DFT results

At the PBEsol level, a (110) film of TiV2 (about 9 Å thick, with Zr for the outermost Ti) shows an average distance from each atom to its closest neighbor of 2.458 Å, an out-of-plane distance between the outermost atoms of 6.982 Å and a nearest-neighbour distance from a substitution site to the rest of the slab of 2.757 Å.
According to PBEsol, the (11-20) surface of Co3Ag3Cu (R3m) (4.0 Å film) has an average distance from each atom to its closest neighbor of 2.452 Å, a slab thickness between the outermost nuclei of 2.882 Å and a minimum distance between any two atoms of 2.095 Å.
At the PBEsol level, Pt2Ni5 (0 0 1) (I4/mmm) (12.0 Å film) shows an average distance from each atom to its closest neighbor of 2.471 Å, a slab thickness between the outermost nuclei of 9.785 Å and a minimum distance between any two atoms of 2.430 Å.
At the r2SCAN level, the (110) surface of Ta2NbRu (Fm-3m) (6.8 Å film) shows an average distance from each atom to its closest neighbor of 2.709 Å, a slab thickness between the outermost nuclei of 4.742 Å and a minimum distance between any two atoms of 2.650 Å.
At the PBEsol level, a (100) surface slab of ScHf2Zn9 (about 8 Å thick (on the ordered crystal's own axes), with Ag for the outermost Zn) shows an average distance from each atom to its closest neighbor of 2.593 Å, an out-of-plane distance between the outermost atoms of 7.224 Å and a nearest-neighbour distance from a substitution site to the rest of the slab of 2.457 Å.
According to HSE06, Rb2KOCl (1 0 0) (Cmcm) (4.1 Å film) has an average distance from each atom to its closest neighbor of 2.657 Å, a slab thickness between the outermost nuclei of 3.388 Å and a minimum distance between any two atoms of 2.465 Å.
At the r2SCAN level, the (001) surface of Pd3AuCu (C2/c) (4.5 Å film) shows an average distance from each atom to its closest neighbor of 2.670 Å, a slab thickness between the outermost nuclei of 2.436 Å and a minimum distance between any two atoms of 2.641 Å.
At the r2SCAN level, SrPdP (0 0 1) (P213) (9.5 Å film) shows an average distance from each atom to its closest neighbor of 2.546 Å, a slab thickness between the outermost nuclei of 8.604 Å and a minimum distance between any two atoms of 2.258 Å.
According to HSE06+D3, a sheet of In4Ga2Te3Se3 (Cm) (1 layer) has an average distance from each atom to its closest neighbor of 2.633 Å, an out-of-plane distance between the outermost atoms of 5.382 Å, an a of 4.086 Å and a lattice parameter b of 21.29 Å.
According to r2SCAN, MoPd8 (1 1 0) (I4/mmm) (17.4 Å film) has an average distance from each atom to its closest neighbor of 2.692 Å, a slab thickness between the outermost nuclei of 15.53 Å and a minimum distance between any two atoms of 2.655 Å.
According to r2SCAN, the (100) surface of LaIrAl3 (I4mm) (8.6 Å film) has an average distance from each atom to its closest neighbor of 2.589 Å, a slab thickness between the outermost nuclei of 6.874 Å and a minimum distance between any two atoms of 2.428 Å.
According to HSE06, wolframite-type magnesium molybdate (0 0 1) (9.8 Å film) has an average distance from each atom to its closest neighbor of 1.805 Å, a slab thickness between the outermost nuclei of 9.680 Å and a minimum distance between any two atoms of 1.737 Å.